Task: estimate the PET-OMAD-S (machine-learned potential) result for NaPd3B (P6/mmm).
Answer: formation energy -0.31 eV per atom

Q: What does r2SCAN+SOC give for ScZr4NbSi4 (P4/m) (remark: doubtful: it includes the strain energy of another functional's geometry)?
A: The formation energy is -0.89 eV per atom.

Q: What does PBEsol give for Pb₃S₂Te (P-3m1)?
A: The formation energy is -0.48 eV per atom.

Q: What does r2SCAN+SOC give for gold indium silver antimonide (Au₂InAg₂Sb) (P-4m2) (remark: doubtful: it includes the strain energy of another functional's geometry)?
A: The formation energy is -0.07 eV per atom.